When trigonal Ti₂AgAl (space group P3m1) is calculated with r²SCAN+SOC, the mean magnitude of the group velocity on the Fermi surface is 2.858 10⁵ m/s.
When hexagonal CuIr (space group P6̄m2) is calculated with SCAN (remark: doubtful), the mean magnitude of the group velocity on the Fermi surface is 3.133 10⁵ m/s.
We ran r²SCAN on hexagonal CuPt (space group P6̄m2) and found that its mean magnitude of the group velocity on the Fermi surface is 7.890 10⁵ m/s, its intraband plasma frequency ω_p (isotropic average) is 7.118 eV, its in-plane Drude plasma frequency is 7.906 eV, its Drude plasma energy ħω_p along the c axis is 5.195 eV, its ρ_0λ averaged over transport directions is 8.089 10⁻¹⁶ Ω m² and its in-plane ρ_0 × λ (⊥ c) is 6.743 10⁻¹⁶ Ω m².
We ran DFT-LDA on cubic HfAu₂Zn (space group Fm3̄m) (remark: doubtful) and found that its mean magnitude of the group velocity on the Fermi surface is 7.401 10⁵ m/s.
When rhombohedral Hf₂CO (space group R3m) is calculated with AM05 (remark: doubtful), the mean magnitude of the group velocity on the Fermi surface is 3.338 10⁵ m/s.
When hcp La (space group P63/mmc) (at 8 GPa) is calculated with r²SCAN+SOC, the mean magnitude of the group velocity on the Fermi surface is 4.458 10⁵ m/s.
When CsCl-type PdCu is calculated with GGA-PBEsol, the mean magnitude of the group velocity on the Fermi surface is 3.714 10⁵ m/s, the intraband plasma frequency ω_p (isotropic average) is 5.966 eV and the ρ_0λ averaged over transport directions is 8.585 10⁻¹⁶ Ω m².
We ran GGA-PBE on trigonal AgSn₃ (space group P3̄m1) (on the lattice of AgIn3) (remark: doubtful) and found that its mean magnitude of the group velocity on the Fermi surface is 9.244 10⁵ m/s.
When LaIn3 (space group Pm-3m) is calculated with AM05 (remark: doubtful), the mean magnitude of the group velocity on the Fermi surface is 5.919 10⁵ m/s.
When orthorhombic scandium monogermanide (space group Cmcm) is calculated with GGA-PBE (remark: doubtful), the mean magnitude of the group velocity on the Fermi surface is 4.420 10⁵ m/s.
We ran GGA-PBE on tetragonal PdAg (space group P4/mmm) (on the lattice of PdZn) and found that its mean magnitude of the group velocity on the Fermi surface is 5.160 10⁵ m/s.
When NaSn (space group P4/mmm) (on the lattice of NaBi) is calculated with r²SCAN, the mean magnitude of the group velocity on the Fermi surface is 9.805 10⁵ m/s.